compound  space group  system  functional  remark  result
Ti2TaNbRu4  P4/mmm  -  DFT (r2SCAN)  -  density of states within about 0.4 eV of the Fermi energy 0.715 states/eV per atom
CsCd4As3  R-3m, #166  neutral As-site vacancy (V_As) (4-fold site), calculated in a cell of 32 atoms  DFT (LDA)  -  density of states within about 0.4 eV of the Fermi energy 0.131 states/eV per atom
Pd6SiGe2  P-6, #174  -  RPBE  -  density of states within about 0.4 eV of the Fermi energy 0.227 states/eV per atom
ordered Sn0.5Si2Ge1.5C  Cm, #8  Sb incorporated on the Ge sublattice (Sb_Ge) (site 3 of 3), 1 out of 9  DFT-PBEsol  -  density of states within about 0.4 eV of the Fermi energy 0.102 states/eV per atom
Ge  -  -  DFT (LDA)  -  density of states within about 0.4 eV of the Fermi energy 0.028 states/eV per atom
LiCo6P4  P-6m2, #187  Te incorporated on the P sublattice (Te_P) (9-fold site), x_Te = 12.5%  DFT-PBEsol  -  density of states within about 0.4 eV of the Fermi energy 0.623 states/eV per atom
α-WSi2  -  neutral O interstitial defect (O_i), calculated in a cell of 27 atoms  DFT-PBE  -  density of states within about 0.4 eV of the Fermi energy 0.196 states/eV per atom
CoNiO2  R-3m, #166  F incorporated on the O sublattice (F_O), x_F = 25%  DFT-PBEsol  not the ground state; doubtful: the run may have ended in a false, metastable or unconverged electronic or spin state  density of states within about 0.4 eV of the Fermi energy 1.214 states/eV per atom; spin polarization near the Fermi level -51.90 %; total magnetization of the cell 7.191 μB; highest spin moment of any atom 2.251 μB